DFT results

| formula | space group | case | theory | remark | result | observed |
|---|---|---|---|---|---|---|
| In2CuAu8(0 0 1) slab | Immm | film thickness 5.9 Å | r2SCAN | - | mean nearest-neighbour (NN) spacing 2.769 Å; film thickness (nucleus to nucleus) 3.965 Å; shortest interatomic contact 2.705 Å | - |
| Sn8AgAu4Pd3 | P-3m1 | neutral Ag antisite on the Au site (next to 2 Pd and 6 Sn), periodic cell with 48 atoms | r2SCAN+D3(BJ)+SOC | - | DOS within ~0.4 eV of EF 0.354 states/eV per atom | - |
| KAsF6 | R-3m | (11-20) surface, 15.0 Å film | mTASK | - | calculated minimum vertical band gap 8.325 eV | - |
| Mo2VSe6 | Cm | - | vdW-DF2 | doubtful: it includes the strain energy of another functional's geometry | ΔEf -0.47 eV per atom | - |
| Al2In4NP5 | Pm | Sn atom occupying a P lattice site (site 4 of 5), substitution level 1/10 | PBEsol | doubtful: the moment doesn't fit the electron count, so bands are partly filled on this k-mesh | net spin magnetisation per cell 0.555 μB; maximum spin magnetic moment on a single atom 0.095 μB | - |
| MnGaSn | - | (001) film, about 12 Å thick, with In for the outermost Sn | PBEsol+DMFT | - | highest long-lived on-site d-electron moment in the paramagnetic (PM) phase 2.661 μB; max. instantaneous d moment 3.045 μB | - |
| RbNaMg2P2 | P4mm | neutral Na vacancy, 24-atom cell | LDA | doubtful: the moment doesn't fit the electron count, so bands are partly filled on this k-mesh | net spin magnetisation per cell 0.610 μB; maximum spin magnetic moment on a single atom 0.104 μB | - |
| Sn6Pd4La | I-42m | - | MACE-MPA-0 (machine-learned potential) | without LO-TO splitting | highest optical phonon frequency at Γ 181 1/cm | - |
| GeS2 | Fdd2 | Sn atom occupying a S lattice site (site 1 of 3), substitution level 1/24 | PBE0 | - | calculated widest gap in the density of states around EF 3.386 eV; calculated gap between the highest occupied and lowest unoccupied levels 3.386 eV | undoped GeS2 (amorphous, glass): optical gap = 3.2 eV (approximate) |
| ZnPtSr | Pnma | - | PBEsol | - | lowest zone-center optical phonon frequency (negative if imaginary) 51.17 1/cm | - |
| Pb3Zr5 | P6_3/mcm | Hf atom occupying a Zr lattice site (8-fold site), with 10% hafnium | r2SCAN | - | lattice parameter a 8.611 Å; lattice parameter c 5.864 Å; mean dopant–neighbour distance over the 8 closest atoms 3.004 Å; per-atom volume change ΔV/V0 -0.439 % | - |
| α-SnO | P4/nmm | - | r2SCAN+D3(BJ) | doubtful: the gap is so narrow that the bands may be crossed or inverted | calculated bandgap energy 0.05 eV | band gap = 0.7 eV |